- amorphous CaMgSi2O6, reaction Si-O + H2O → Si-OH + H-O of one molecule with one Si-O bond, at one 1.91 Å bond picked for a low product, with the attacked Si bonded to 5 O, and the leaving O to 2 Si and 1 Mg at angles of 93° and 138° to the bond: PBE0-D3(BJ) on r2SCAN+rVV10 geometries (remark: a learned potential made the glass; the highest of 2 saddles) computed Γ-point band gap of the cell at the transition state 6.57 eV
- borophosphosilicate glass (Si28B6P4O75, B:P:Si = 3:2:14), reaction P=O + NH3 → P(NH2)-OH of one molecule with one P=O bond, at one 1.45 Å bond picked as typical, with the attacked P bonded to O at 1.45, O at 1.56, O at 1.57 and O at 1.58 Å, and the double bond's O to 1 P: PBE0-D3(BJ) on r2SCAN+rVV10 geometries (remark: the glass is a bond-switching model) computed band gap at Γ of the host cell before the molecule is added 7.63 eV, computed Eg(Γ) of the cell in the reactant complex 6.60 eV, computed Γ-point band gap of the cell at the transition state 6.97 eV, computed Γ-point band gap of the product supercell 6.83 eV
- amorphous SiO2 with one OH group to six Si (modelled as Si36O75H6), reaction Si-OH + HCl → Si-Cl + H2O of one molecule with one Si-OH bond, at one 1.62 Å bond picked as typical, with the attacked Si bonded to 4 O, and the leaving O to 1 H and 1 Si at an angle of 115° to the bond: PBE0-D3(BJ) on r2SCAN+rVV10 geometries (remark: the glass is a bond-switching model; leaves out any barrier to the bond's final parting) computed Γ-point band gap of the cell at the transition state 6.69 eV
- SiOCN (amorphous, 11 at% H, model formula Si40O40N18C10H14), reaction Si-O + HF → Si-F + H-O of one molecule with one Si-O bond, at one 1.63 Å bond picked for a low transition state, with the attacked Si bonded to 4 O, and the leaving O to 2 Si at an angle of 144° to the bond: r2SCAN+rVV10 (remark: the glass is a bond-switching model) computed band gap at Γ of the host cell before the molecule is added 4.68 eV, computed Eg(Γ) of the cell in the reactant complex 4.71 eV, computed Γ-point band gap of the cell at the transition state 4.68 eV, computed Γ-point band gap of the product supercell 4.67 eV
- non-crystalline SiCN hydrogenated to 39 at.% H (cell formula Si36N22C28H54), reaction Si-H + NH3 → Si-NH2 + H2 of one molecule with one Si-H bond, at one 1.5 Å bond picked for a low transition state, with the attacked Si bonded to 2 H, 1 N and 1 C, and the leaving H to 1 Si: PBE0-D3(BJ) on r2SCAN+rVV10 geometries (remark: the glass is a bond-switching model; the highest of 2 saddles) computed Γ-point band gap of the cell at the transition state 5.09 eV
- amorphous Al2O3, reaction Al-O + HCl → Al-Cl + H-O of one molecule with one Al-O bond, at one 1.88 Å bond picked for a low transition state, with the attacked Al bonded to 5 O, and the leaving O to 3 Al at angles of 94° and 131° to the bond: PBE0-D3(BJ) on r2SCAN+rVV10 geometries (remark: a learned potential made the glass) computed band gap at Γ of the host cell before the molecule is added 6.23 eV
- a-Hf2Si2O5N2, reaction Si-N + NH3 → Si-NH2 + H-N of one molecule with one Si-N bond, at one 1.69 Å bond picked as typical, with the attacked Si bonded to 2 O and 2 N, and the leaving N to 3 Si at angles of 120° and 151° to the bond: PBE0-D3(BJ) on r2SCAN+rVV10 geometries (remark: a learned potential made the glass; the attacked bond doesn't fully break) computed Γ-point band gap of the cell at the transition state 4.39 eV, computed Γ-point band gap of the product supercell 4.92 eV
- hydrogenated amorphous carbon (a-C:H, 36 at.% H, C96H54 cell), reaction C=C + HF → C(F)-CH of one molecule with one C=C bond, at one 1.34 Å bond picked as typical, with the attacked C bonded to 3 C, and the double bond's other C to 1 H and 2 C at angles of 118° and 118° to the bond: PBE0-D3(BJ) on r2SCAN+rVV10 geometries (remark: the glass is a bond-switching model) computed band gap at Γ of the host cell before the molecule is added 3.52 eV, computed Eg(Γ) of the cell in the reactant complex 3.38 eV, computed Γ-point band gap of the cell at the transition state 3.01 eV, computed Γ-point band gap of the product supercell 3.46 eV
- SiBCN (amorphous, 8 at% H, model formula Si28B24N54C8H10), reaction B-C + NH3 → B-NH2 + H-C of one molecule with one B-C bond, at one 1.64 Å bond picked for a low transition state and for a low product, with the attacked B bonded to 1 N and 2 C, and the leaving C to 2 B and 2 Si at angles of 91°, 117° and 121° to the bond: PBE0-D3(BJ) on r2SCAN+rVV10 geometries (remark: the glass is a bond-switching model; this glass's gap and easiest reactions may be those of defects) computed band gap at Γ of the host cell before the molecule is added 3.82 eV, computed Eg(Γ) of the cell in the reactant complex 3.77 eV, computed Γ-point band gap of the cell at the transition state 3.61 eV, computed Γ-point band gap of the product supercell 3.77 eV
- a-Si2N2O, reaction Si-O + H2O → Si-OH + H-O of one molecule with one Si-O bond, at one 1.61 Å bond picked as typical, with the attacked Si bonded to 3 O and 1 N, and the leaving O to 2 Si at an angle of 122° to the bond: PBE0-D3(BJ) on r2SCAN+rVV10 geometries (remark: a learned potential made the glass; the attacked bond doesn't fully break) computed Γ-point band gap of the cell at the transition state 5.94 eV, computed Γ-point band gap of the product supercell 5.99 eV
- a-GeS2, reaction Ge-S + HF → Ge-F + H-S of one molecule with one Ge-S bond, at one 2.26 Å bond picked as typical, with the attacked Ge bonded to 4 S, and the leaving S to 2 Ge at an angle of 82° to the bond: PBE0-D3(BJ) on r2SCAN+rVV10 geometries (remark: a learned potential made the glass) computed band gap at Γ of the host cell before the molecule is added 3.29 eV, computed Eg(Γ) of the cell in the reactant complex 3.19 eV, computed Γ-point band gap of the cell at the transition state 3.09 eV, computed Γ-point band gap of the product supercell 3.33 eV
- a-Na2Si2O5, reaction Na-O + H2O → Na-OH + H-O of one molecule with one Na-O bond, at one 2.48 Å bond picked for a low transition state, with the attacked Na bonded to 4 O, and the leaving O to 1 Si and 3 Na at angles of 96°, 120° and 121° to the bond: r2SCAN+rVV10 (remark: a learned potential made the glass) computed band gap at Γ of the host cell before the molecule is added 3.90 eV, computed Eg(Γ) of the cell in the reactant complex 4.15 eV, computed Γ-point band gap of the product supercell 4.10 eV
- a-Zr2Al2O7, reaction Al-O + H2O → Al-OH + H-O of one molecule with one Al-O bond, at one 1.82 Å bond picked as typical, with the attacked Al bonded to 5 O, and the leaving O to 1 Al and 2 Zr at angles of 108° and 136° to the bond: PBE0-D3(BJ) on r2SCAN+rVV10 geometries (remark: a learned potential made the glass; the attacked bond doesn't fully break; a higher saddle may lie on the way) computed Γ-point band gap of the cell at the transition state 6.27 eV
- a-MgSiO3, reaction Si-O + NH3 → Si-NH2 + H-O of one molecule with one Si-O bond, at one 1.61 Å bond picked as typical, with the attacked Si bonded to 4 O, and the leaving O to 1 Si and 3 Mg at angles of 82°, 99° and 113° to the bond: PBE0-D3(BJ) on r2SCAN+rVV10 geometries (remark: a learned potential made the glass) computed band gap at Γ of the host cell before the molecule is added 6.20 eV, computed Eg(Γ) of the cell in the reactant complex 6.22 eV
- fluorine-doped silicate glass (SiOF) with 7 at% F (Si36F8O68 supercell), reaction Si-O + H2O → Si-OH + H-O of one molecule with one Si-O bond, at one 1.62 Å bond picked as typical, with the attacked Si bonded to 4 O, and the leaving O to 2 Si at an angle of 135° to the bond: r2SCAN+rVV10 (remark: the glass is a bond-switching model) computed band gap at Γ of the host cell before the molecule is added 6.42 eV, computed Eg(Γ) of the cell in the reactant complex 5.94 eV, computed Γ-point band gap of the cell at the transition state 6.14 eV, computed Γ-point band gap of the product supercell 6.37 eV
- a-AlN, reaction Al-N + H2O → Al-OH + H-N of one molecule with one Al-N bond, at one 1.86 Å bond picked for a low product, with the attacked Al bonded to 4 N, and the leaving N to 4 Al at angles of 94°, 101° and 139° to the bond: PBE0-D3(BJ) on r2SCAN+rVV10 geometries (remark: a learned potential made the glass) computed band gap at Γ of the host cell before the molecule is added 4.45 eV
- phosphosilicate glass with one P to eight Si (modelled as Si32P4O74), reaction Si-O + HF → Si-F + H-O of one molecule with one Si-O bond, at one 1.63 Å bond picked for a low transition state, with the attacked Si bonded to 4 O, and the leaving O to 2 Si at an angle of 127° to the bond: PBE0-D3(BJ) on r2SCAN+rVV10 geometries (remark: the glass is a bond-switching model) computed band gap at Γ of the host cell before the molecule is added 7.93 eV, computed Eg(Γ) of the cell in the reactant complex 7.93 eV, computed Γ-point band gap of the cell at the transition state 7.86 eV, computed Γ-point band gap of the product supercell 7.89 eV
- non-crystalline SiCN hydrogenated to 21 at.% H (cell formula Si46N32C26H28), reaction Si-C + H2O → Si-OH + H-C of one molecule with one Si-C bond, at one 1.92 Å bond picked as typical, with the attacked Si bonded to 1 H, 1 N and 2 C, and the leaving C to 4 Si at angles of 97°, 111° and 119° to the bond: PBE0-D3(BJ) on r2SCAN+rVV10 geometries (remark: the glass is a bond-switching model; this glass's gap and easiest reactions may be those of defects) computed band gap at Γ of the host cell before the molecule is added 4.64 eV, computed Eg(Γ) of the cell in the reactant complex 4.63 eV, computed Γ-point band gap of the cell at the transition state 4.64 eV, computed Γ-point band gap of the product supercell 4.62 eV
- a-Y2Si2O7, reaction Y-O + H2O → Y-OH + H-O of one molecule with one Y-O bond, at one 2.19 Å bond picked as typical, with the attacked Y bonded to 7 O, and the leaving O to 1 Si and 2 Y at angles of 108° and 141° to the bond: r2SCAN+rVV10 (remark: a learned potential made the glass) computed band gap at Γ of the host cell before the molecule is added 4.72 eV, computed Eg(Γ) of the cell in the reactant complex 4.77 eV
- organosilicate glass (SiCOH) with two methyl groups to three Si (modelled as Si27C18O45H54), reaction Si-CH3 + HBr → Si-Br + CH4 of one molecule with one Si-CH3 bond, at one 1.84 Å bond picked as typical, with the attacked Si bonded to 3 O and 1 C, and the leaving C to 3 H and 1 Si at angles of 110°, 112° and 112° to the bond: PBE0-D3(BJ) on r2SCAN+rVV10 geometries (remark: the glass is a bond-switching model) computed band gap at Γ of the host cell before the molecule is added 7.97 eV, computed Eg(Γ) of the cell in the reactant complex 7.09 eV, computed Γ-point band gap of the cell at the transition state 5.94 eV, computed Γ-point band gap of the product supercell 7.68 eV
- a-Si3N4, reaction Si-N + H2 → Si-H + H-N of one molecule with one Si-N bond, at one 1.66 Å bond picked for a low transition state and for a low product, with the attacked Si bonded to 4 N, and the leaving N to 2 Si at an angle of 113° to the bond: PBE0-D3(BJ) on r2SCAN+rVV10 geometries (remark: a learned potential made the glass; the attacked bond doesn't fully break) computed Γ-point band gap of the cell at the transition state 4.58 eV, computed Γ-point band gap of the product supercell 4.93 eV
- amorphous SiO2, reaction Si-O + NH3 → Si-NH2 + H-O of one molecule with one Si-O bond, at one 1.61 Å bond picked as typical, with the attacked Si bonded to 4 O, and the leaving O to 2 Si at an angle of 158° to the bond: PBE0-D3(BJ) on r2SCAN+rVV10 geometries (remark: a learned potential made the glass) computed band gap at Γ of the host cell before the molecule is added 8.24 eV, computed Eg(Γ) of the cell in the reactant complex 7.85 eV, computed Γ-point band gap of the cell at the transition state 7.11 eV, computed Γ-point band gap of the product supercell 7.10 eV
- amorphous hydrogenated silicon nitride (SiN:H) with 20 atomic percent hydrogen (simulation cell Si44N62H26), reaction Si-N + H2S → Si-SH + H-N of one molecule with one Si-N bond, at one 1.77 Å bond picked as typical, with the attacked Si bonded to 1 H and 3 N, and the leaving N to 3 Si at angles of 106° and 126° to the bond: PBE0-D3(BJ) on r2SCAN+rVV10 geometries (remark: the glass is a bond-switching model) computed band gap at Γ of the host cell before the molecule is added 6.19 eV, computed Eg(Γ) of the cell in the reactant complex 5.37 eV, computed Γ-point band gap of the product supercell 5.17 eV
- organosilicate glass (SiCOH) with one methyl group to each Si (modelled as Si22C22O33H66), reaction Si-O + HBr → Si-Br + H-O of one molecule with one Si-O bond, at one 1.63 Å bond picked as typical, with the attacked Si bonded to 3 O and 1 C, and the leaving O to 2 Si at an angle of 133° to the bond: PBE0-D3(BJ) on r2SCAN+rVV10 geometries (remark: the glass is a bond-switching model) computed band gap at Γ of the host cell before the molecule is added 7.60 eV, computed Eg(Γ) of the cell in the reactant complex 7.54 eV, computed Γ-point band gap of the cell at the transition state 6.64 eV, computed Γ-point band gap of the product supercell 7.54 eV